Calculated properties

- BaSnF6 (R-3), -0.75% biaxial strain in the (0001) plane: DFT-PBE energy relative to the unstrained cell 0.483 meV/atom, mean in-plane stress, positive in tension -0.500 GPa
- Sb4SeTe5 (R-3m), -0.75% biaxial strain in the (001) plane: PBE+D3(BJ) energy relative to the unstrained cell 0.822 meV/atom, mean in-plane stress, positive in tension -0.567 GPa
- SnS$_2$ (tin(IV) sulfide), two-dimensional crystal, ε$_{biax}$ = +0.75% in plane: PBE+D3(BJ) energy relative to the unstrained cell 1.224 meV/atom, mean in-plane stress, positive in tension 0.677 N/m
- monoclinic ordered SnSe$_{1.25}$S$_{0.75}$ (No. 8), -1% uniaxial deformation along [100]: DFT-PBE energy relative to the unstrained cell 0.479 meV/atom, uniaxial stress, positive in tension -0.575 GPa
- trigonal TiAsCl (No. 156), +3% biaxial strain parallel to (0001): PBE+D3(BJ) energy relative to the unstrained cell 11.67 meV/atom, mean in-plane stress, positive in tension 3.340 GPa
- cubic barium titanium oxide, +1.2% biaxial strain parallel to (001): rigid-ion Morse (force field) energy relative to the unstrained cell 2.308 meV/atom, mean in-plane stress, positive in tension 2.363 GPa
- spinel MgGa2O4 (Fd-3m), +4.5% biaxial strain in the (001) plane, other dimensions held: revPBE energy relative to the unstrained cell 40.82 meV/atom, mean in-plane stress, positive in tension 11.60 GPa
- MoSSe, two-dimensional crystal, ε$_{biax}$ = +3% in plane: PET-OMat-S (machine-learned potential) energy relative to the unstrained cell 23.05 meV/atom, mean in-plane stress, positive in tension 3.869 N/m
- hexagonal InSn (No. 194), +0.5% biaxial strain parallel to (11-20): DFT-PBEsol energy relative to the unstrained cell 0.180 meV/atom, mean in-plane stress, positive in tension 0.183 GPa
- orthorhombic BaPbZr$_2$O$_6$ (No. 25), +1.5% biaxial strain parallel to (100): DFT-PBE energy relative to the unstrained cell 4.290 meV/atom, mean in-plane stress, positive in tension 3.190 GPa
- trigonal MgCd$_2$ZnS$_4$ (No. 156), -1% uniaxial deformation along [1-100]: PET-OMat-S (machine-learned potential) energy relative to the unstrained cell 0.388 meV/atom, uniaxial stress, positive in tension -0.527 GPa
- rutile titania (No. 136), -3% biaxial strain parallel to (001): Buckingham (force field) energy relative to the unstrained cell 27.66 meV/atom, mean in-plane stress, positive in tension -15.24 GPa
- triclinic TeSe$_5$ (No. 1), -3% strain along the [001] axis, no transverse cell relaxation: DFT-PBEsol energy relative to the unstrained cell 7.417 meV/atom, uniaxial stress, positive in tension -3.201 GPa
- tetragonal Tl$_2$TaNbO$_6$ (No. 123), +2% uniaxial deformation along [110]: MACE-MPA-0+D3(BJ) (machine-learned potential) energy relative to the unstrained cell 3.610 meV/atom, uniaxial stress, positive in tension 4.287 GPa
- rhombohedral K$_2$TaNbO$_6$ (No. 160), +4.5% biaxial strain parallel to (0001): PET-OMAD-S (machine-learned potential) energy relative to the unstrained cell 42.71 meV/atom, mean in-plane stress, positive in tension 10.77 GPa
- monoclinic SrC$_2$N$_2$S$_2$ (No. 15), -0.8% uniaxial deformation along [010]: DFT-PBEsol energy relative to the unstrained cell 0.142 meV/atom, uniaxial stress, positive in tension -0.237 GPa